Calculated properties

Within r2SCAN+rVV10, monoclinic Ac4B4Br5 (C2/m) is found to have a mean net atomic charge of Ac from Bader analysis of 1.85 e, a mean net atomic charge of B from Bader analysis of -0.84 e and a mean net atomic charge of Br from Bader analysis of -0.80 e.
Within DFT-r2SCAN, ScCu6Ga6 (Immm) is found to have a mean net atomic charge of Sc from Bader analysis of 1.53 e, a mean net atomic charge of Cu from Bader analysis of -0.25 e and a mean net atomic charge of Ga from Bader analysis of -0.01 e.
Within DFT-r2SCAN, LaCuAs2 (I4/mmm) is found to have a mean net atomic charge of La from Bader analysis of 1.60 e, a mean net atomic charge of Cu from Bader analysis of 0.13 e and a mean net atomic charge of As from Bader analysis of -0.86 e.
Sc4PdGaAl2 (R-3m) was studied in DFT-r2SCAN, where its mean net atomic charge of Sc from Bader analysis equals 1.43 e, its mean net atomic charge of Pd from Bader analysis equals -1.84 e, its mean net atomic charge of Ga from Bader analysis equals -1.52 e and its mean net atomic charge of Al from Bader analysis equals -1.17 e.
tetragonal CaMnPd6 (P4/mmm) was studied in DFT-r2SCAN, where its mean net atomic charge of Ca from Bader analysis equals 1.33 e, its mean net atomic charge of Mn from Bader analysis equals 0.99 e and its mean net atomic charge of Pd from Bader analysis equals -0.39 e.
triclinic Mn3S4 (P-1) was studied in DFT-r2SCAN, where its mean net atomic charge of Mn from Bader analysis equals 1.31 e and its mean net atomic charge of S from Bader analysis equals -0.98 e.
rhombohedral Y3In3USe8 (R-3m) was studied in r2SCAN+rVV10, where its mean net atomic charge of Y from Bader analysis equals 1.94 e, its mean net atomic charge of In from Bader analysis equals 0.66 e, its mean net atomic charge of U from Bader analysis equals 1.96 e and its mean net atomic charge of Se from Bader analysis equals -1.22 e.
monoclinic Co3Mn5O16 (Cm) was studied in r2SCAN+U, where its mean net atomic charge of Co from Bader analysis equals 1.67 e, its mean net atomic charge of Mn from Bader analysis equals 2.01 e and its mean net atomic charge of O from Bader analysis equals -0.94 e.